When gaseous MoO2Cl2(NHMe2) (name: dichloro(dimethylamine)dioxomolybdenum) is calculated with binary-encounter-Bethe (BEB) theory on Hartree-Fock orbitals with an ωB97M-V threshold (remark: not checked against measurements; Hartree-Fock's electronic state may differ from DFT's), the electron-impact ionization rate coefficient (Maxwellian electrons, kT = 2 eV) is 2.2e-16 m³/s, the electron-impact ionization rate coefficient (Maxwellian electrons, kT = 3 eV) is 2.3e-15 m³/s, the electron-impact ionization rate coefficient (Maxwellian electrons, kT = 5 eV) is 1.9e-14 m³/s and the electron-impact ionization rate coefficient (Maxwellian electrons, kT = 10 eV) is 1.1e-13 m³/s.
We ran HSE06 on r2SCAN+rVV10 geometries on a 4-monolayer-thick WSe<sub>2</sub> film stacked as AbA BaB AbA BaB (stacking sequence read from the bottom up, capital letters denote anions) (remark: not checked against measurements) and found that its share of the conduction band minimum on layer 1 from the bottom is 14 %, its share of the conduction band minimum on layer 2 from the bottom is 36 %, its share of the conduction band minimum on layer 3 from the bottom is 36 % and its share of the conduction band minimum on layer 4 from the bottom is 14 %.
We ran r2SCAN on molybdenum diffusing interstitially in Si (path: the lowest for long-range travel, charge 0) (remark: a change of spin could lower the barrier; this method missed its lab check) and found that its migration barrier at a hydrostatic volume change of -1.5% is 2.368 eV, its migration barrier at a hydrostatic volume change of +1.5% is 2.095 eV, its migration barrier at -2% biaxial strain in the (001) plane in the most favourable orientation is 2.379 eV, its migration barrier at +2% biaxial strain in the (001) plane in the most favourable orientation is 1.945 eV, its migration barrier at -1% strain under uniaxial stress along [110] in the most favourable orientation is 2.251 eV and its migration barrier at +1% strain under uniaxial stress along [110] in the most favourable orientation is 2.154 eV.
When antipolar o-Hf<sub>0.5</sub>Zr<sub>0.5</sub>O<sub>2</sub> (Pbca) with 6.25% Sc cation substitution compensated by 1.56% vacancies on the O sublattice (0% biaxial strain relative to the polar phase's (001) plane, lowest-energy orientation for this phase, one Hf<sub>15</sub>Zr<sub>15</sub>Sc<sub>2</sub>O<sub>63</sub> SQS cell) is calculated with r2SCAN+rVV10, the effective coordination number of Sc is 6.3, the mean bond length of Sc is 2.139 Å, the effective coordination number of Hf is 6.8, the mean bond length of Hf is 2.130 Å, the effective coordination number of Zr is 6.7 and the mean bond length of Zr is 2.142 Å.
When the twin lamella three spacings thick on (111) in GaSb in F-43m (both faces together, repeated every 53 Å) is calculated with HSE06 on r2SCAN geometries (remark: not checked against measurements), the calculated band gap without the fault is 0.764 eV.
When F<sub>2</sub> on mixed F/NH-terminated β-Si<sub>3</sub>N<sub>4</sub>(0001), 6.0 F and 6.0 NH per nm² (coverage 0.67 per nm², reacted: split into F (on N) and F (on Si), 1 F-F bond opened) is calculated with RPBE-D3//r2SCAN+rVV10 (remark: not checked against measurements; other products may be lower), the reactive adsorption energy from the gas (negative if exothermic) is -1.82 eV.
We ran RPBE on r2SCAN geometries on an Ru atom occupying an Ta site in amorphous Ir<sub>45</sub>Ta<sub>55</sub> (average over sites) (remark: not checked against measurements; a learned potential made the glass; only 2 sites gave a value; sites were chosen for an easy hop of the host's atom) and found that its binding energy to a neighbouring Ta vacancy (positive if they attract) is -0.78 eV and its barrier to hop into a neighbouring Ta vacancy is 0.70 eV.
When Mn at the Σ9 (221)[1-10] symmetric tilt grain boundary in fcc Cu (one solute atom per 0.77 nm²) is calculated with r2SCAN (remark: only its sign was checked against measurements), the Rice-Wang change in the work of separation per solute atom (negative if embrittling) (solute left where the cleavage finds it) is 0.01 eV and the change in the work of separation per area (solute left where the cleavage finds it) is 0.00 J/m².
We ran r2SCAN on an O atom (bonded to 2 Ga and 2 Zn at 1.86 to 2.15 Å) in amorphous oxide of Ga and Zn in the atomic ratio 1:2 (melt-quench model no. 2, without defects) (remark: such values missed their lab check; a learned potential made the glass) and found that its quadrupole coupling C_Q of ¹⁷O is 3.51 MHz and its field-gradient asymmetry η is 0.14.
When a Si dangling bond (backed by three O) near the interface of SiO2 on Si(001) under 1.5% biaxial tension (in the amorphous SiO<sub>2</sub>, 3.6 Å away from interface 2) is calculated with HISS (remark: one site in one model; the same calculation in HSE06 missed its lab check), the effective correlation energy U (charge 0) is 1.98 eV.
We ran r2SCAN+rVV10 with HSE06 band edges on interstitial aluminum (Al<sub>i</sub>) in CdI2-type HfS<sub>2</sub> (atoms exchanged with reservoirs of the pure elements) (remark: a lower state may be missing; not checked against measurements) and found that its formation energy with Fermi level in mid gap is -1.31 eV and its most stable charge with Fermi level in mid gap is 3 e.
We ran HSE06 on sulfur incorporated on the oxygen sublattice (S<sub>O</sub>) in monoclinic ZrO<sub>2</sub> in P2<sub>1</sub>/c (at the 4e position, surrounded by 3 zirconium and 1 oxygen atoms averaging 2.21 Å away) (remark: the host's gap may be too narrow) and found that its transition level above valence band (+4/+2) is 1.62 eV, its transition level below conduction band (+4/+2) is 3.65 eV, its transition level above valence band (+2/0) is 2.19 eV and its transition level below conduction band (+2/0) is 3.08 eV.
When substitutional Ti on the Ir site at the Σ3 (111)[1-10] symmetric tilt grain boundary of CsCl-type IrAl (Γ = 1/0.62 atoms/nm²) is calculated with PBEsol (remark: not checked against measurements), the segregation energy from a substitutional site in bulk IrAl (negative if bound) (most stable site) is -1.09 eV.
When Ti at the Σ7 (321)[-111] symmetric tilt grain boundary in bcc Mo (substituting for Mo, 1.08 solute atoms per nm²) is calculated with r2SCAN (remark: the solute's site lies off the boundary plane), the shortest Ti-Mo distance is 2.73 Å, the Bader charge of the Ti solute is 1.22 e and the expansion normal to the boundary, relative to the clean one is 0.00 Å.
When h-BN-like AlN with 16.7% Gd substitution on the cation sublattice, layers constrained to be planar (-3% biaxial strain relative to the wurtzite phase's (0001) plane, one Al<sub>40</sub>Gd<sub>8</sub>N<sub>48</sub> SQS cell) is calculated with r2SCAN+rVV10, the volume per cation site is 24.38 Å³, the c/a ratio is 1.835 and the mean in-plane stress (positive if tensile) is -6.6 GPa.
When the reaction CH3C(CH2)CH2* → CH3C(CH)CH2* + H* on Al/Rh-terminated RhAl(110) is calculated with RPBE//rev-vdW-DF2 (remark: not checked against measurements), the reaction energy (each species adsorbed separately) is 0.41 eV.